Calculated properties

Sr₄CuGa₃ [Pmm2, no. 25], (001)-oriented surface | r²SCAN | adsorption energy of whole H2O in r2SCAN: -0.78 eV
SnTe₃ [P4/mmm, no. 123], (111)-oriented surface | r2SCAN+rVV10 | surface energy: 0.35 J/m2
MgSn₂O₅ [Cmcm, no. 63] | TASK | calculated band gap: 3.57 eV
beta-bismuth trifluoride | r2SCAN+rVV10 | calculated least direct gap: 5.81 eV
TmTa₂Fe₉ [R3̄m, no. 166] | r²SCAN | shear modulus: 97 GPa | Young's modulus: 245 GPa
CaPd5 [P6/mmm] | r2SCAN with the RPA's correction | mean energy of a set of vacancies with the RPA's correction: 1.55 eV
Ti3Nb2B6 [Cmmm] | r²SCAN | density: 5.77 g/cm³ | energy above competing phases: 0 meV/atom | cohesive energy: 6.77 eV/atom | states at Fermi level: 0.30 per eV per atom
Ga₂₇As₂₅N₂ [P1, no. 1] | HSE06 | calculated band gap with spin-orbit coupling: 0.78 eV
Cu₂CdSiSe₂S₂ [C2, no. 5] | r2SCAN+rVV10 | electrons' distance to the next band at their edge: 0.90 eV | holes' least distance to the next band, among the states near their edge: 0.02 eV | hole mass in the lightest direction: 0.64 mₑ | hole mass in the heaviest direction: 1.89 mₑ | distance from the holes' edge to the other spin's: 0.00 eV | holes' distance to the next band at their edge: 0.02 eV
AgZn₂GaSe₄ [I4̄2m, no. 121] | HSE06 | calculated band gap: 1.88 eV
Nb₂V₂C₃ [C2/m, no. 12], Cᵢ center | r²SCAN | binding energy of one added C atom: -0.64 eV | volume that one added C atom takes up: 3.3 Å³ | change of the cell's net moment with one C atom added: 0.00 μB
BiTiNbO₆ [P1, no. 1] | r²SCAN | magnetic moment: 0.00 μB/atom